According to DFT (PBEsol), monoclinic GaAlCa2As2O2 in Cm, #8 has a directional harmonic mean hole mass ⟨1/m_h*⟩⁻¹ of 0.263 mₑ and an E_mix (ref. CaAlAsO and CaGaAsO, both P63mc) of 1.216 meV atom⁻¹.
According to HSE06 hybrid DFT, the (100) surface of AlTiTaO6 in P42nm (4.6 Å film) has a calculated band gap of 4.97 eV.